DFT results

otherwise H-passivated Si(001)-2×1 surface, reaction PH2* + H* → PH* + H2(g) (elimination from an adsorbed fragment; the group's H leaves with the other site's H) at the two atoms of one dimer (Ge-PH2 and Ge-H), cell cross-section 2.36 nm² parallel to the surface by r2SCAN+rVV10 (remark: not checked against measurements; a spin crossing wasn't calculated) => activation energy barrier (Ea) 2.12 eV, overall reaction barrier, maximum energy rise from any state to a subsequent state, including product desorption 2.12 eV
otherwise H-covered Si(001)-2×1 with rebonded SB steps, reaction PH3(g) → PH2* + H* (dissociative adsorption) at the two atoms of the upper terrace's last dimer (bare Si and bare Si), 4.73 nm² cell by HSE06-D3(BJ)//r2SCAN+rVV10 with a ωB97M-V cluster correction (remark: r2SCAN+rVV10 missed its lab check on barriers) => Ea from the adsorbed state 0.78 eV, ETS − E(separated reactants) -0.16 eV, Ea,rev 2.29 eV
hydroxylated α-cristobalite SiO₂(101) surface with a single-silanol density of 4.9 OH/nm², etch step (*O)2(*S)SiF + HCl(g) → (*O)(*S)SiClF + *OH (HCl breaking the Si-O back bond; S in place of one of the site's O neighbours), simulation cell with a 1.63 nm² cross-section parallel to the surface by ωB97M-V//r2SCAN+rVV10 with a CCSD(T) cluster correction (remark: r2SCAN+rVV10 missed its lab check on barriers) => Ea from the adsorbed state 1.60 eV, ETS − E_separated reactants 1.34 eV, reverse reaction barrier 0.46 eV
pristine TiN(100), reaction PhSH → SPh* + H* (by S-H scission, on the surface's metal atoms; PhSH = benzenethiol), cell footprint 1.16 nm² by RPBE//r2SCAN+rVV10 (remark: r2SCAN+rVV10 missed its lab check on barriers; a structure isn't fully relaxed) => activation barrier relative to the adsorbed state 0.53 eV, energy of the transition state with respect to the separated reactants 0.85 eV
amorphous hydrogenated silicon carbide (a-SiC:H) containing 42 at.% hydrogen (Si₄₀C₄₄H₆₀ model), reaction Si-Si + H2O → Si-OH + H-Si of one molecule with one Si-Si bond, at the bond with the lowest TS energy found by rev-vdW-DF2 on r2SCAN+rVV10 geometries (remark: barely checked against measurements; the glass is a bond-switching model; probably about 0.2 eV too low, to judge by coupled cluster on molecules) => ETS − E(lowest state of the molecule beside the bond) 1.69 eV
amorphous Si3N4 with 4.3 NH2 and 4.3 NH per nm², etch step (*N)3SiF + HF(g) + H2O(g) → (*N)2SiF2 + *NH + H2O(g) (HF breaking the Si-N back bond, with H2O as the proton's relay), initial bond lengths at one Si site: Si–F 1.59 Å, Si–N 1.73, 1.76, 1.78 Å, cell area 1.16 nm² by rev-vdW-DF2//r2SCAN+rVV10 (remark: r2SCAN+rVV10 missed its lab check on barriers; its edge-sharing tetrahedra may be unusually reactive; one patch of a glass that a learned potential made; one site of one small amorphous model; the surface is metastable, as it has a lower form) => Ea from the adsorbed state 1.21 eV, ETS − E_separated reactants -0.24 eV
amorphous Al2O3 with 7.2 OH per nm², reaction O-H* + Si3H8 → O-SiH(SiH3)2* + H2, 1.11 nm² cell by rev-vdW-DF2//r2SCAN+rVV10 (remark: r2SCAN+rVV10 missed its lab check on barriers; a higher saddle may lie on the way; includes a surface proton's move; one patch of a glass that a learned potential made; other bonds change too; the slab has a lower form) => activation barrier relative to the adsorbed state 0.97 eV
a-HfO₂ (6.7 OH/nm²), reaction [C5H7O2]* + Ru(EtCp)2 → EtCp* + [C5H7O2]Ru(EtCp)* (Ru(EtCp)2 = bis(ethylcyclopentadienyl)ruthenium) at a full inhibitor layer of acetylacetone (enol) (bound by Hacac + OH* → C5H7O2* + H2O; 3.3 per nm²), cell footprint 1.19 nm² by optB88-vdW//r2SCAN+rVV10 (remark: not checked against measurements; crowded by its periodic images; from a constrained structure, not a true saddle; one patch of a glass that a learned potential made) => activation barrier relative to the adsorbed state 4.46 eV
clean Si₀.₇₅Ge₀.₂₅(001)-(2×1) strained to Si (−1.0%), reaction Si2H6(g) → Si2H5* + H* (dissociative adsorption; Si2H5 goes to the Ge atom and H to the Si atom) at the two atoms of one dimer (bare Si and bare Ge), cell cross-section 2.36 nm² parallel to the surface by rev-vdW-DF2//r2SCAN+rVV10 (remark: r2SCAN+rVV10 missed its lab check on barriers; one random arrangement of the alloy) => Ea from the adsorbed state 0.38 eV, ETS − E(separated reactants) -0.21 eV, Ea,rev 1.64 eV, overall reaction barrier, maximum energy rise from any state to a subsequent state 0.38 eV
Cu2O(100) with 5.6 bridging OH per nm² (a model of copper's native oxide), reaction [C4H9O3P]H* + Ru(EtCp)2 → [C4H9O3P]Ru(EtCp)* + EtCpH (Ru(EtCp)2 = bis(ethylcyclopentadienyl)ruthenium) at a full inhibitor layer of butylphosphonic acid (bound by BuPO3H2 + OH* → PC4H10O3* + H2O; 5.6 per nm²), 1.43 nm² cell by HSE06-D3(BJ)//r2SCAN+rVV10 (remark: not checked against measurements; a surface atom is drawn up, over an unknown barrier; crowded by its periodic images; from a constrained structure, not a true saddle) => activation barrier relative to the adsorbed state 8.73 eV
otherwise H-terminated Ge(001)-2×1 with −3.0% in-plane strain, reaction B2H6(g) → BH3* + BH3(g) (dissociative adsorption) at the two atoms of one dimer (bare Ge and bare Ge), cell cross-section 2.41 nm² parallel to the surface by rev-vdW-DF2//r2SCAN+rVV10 (remark: r2SCAN+rVV10 missed its lab check on barriers; a lower path may exist; no saddle was found) => Ea from the adsorbed state 1.40 eV, overall reaction barrier, maximum energy rise from any state to a subsequent state, including product desorption 1.40 eV
bare tungsten(110), reaction Hf(NMe2)4 → C8H23HfN4* + H* (by C-H scission; Hf(NMe2)4 = tetrakis(dimethylamido)hafnium) at a full inhibitor layer of CF3COOH (bound by CF3COOH → C2OF3* + O* + ½ H2; 3.4 per nm²), less one molecule per cell,, cell footprint 1.48 nm² by r2SCAN+rVV10 (remark: not checked against measurements; the adsorbed precursor is ionized, so this holds only at about one per cell) => activation barrier relative to the adsorbed state 0.15 eV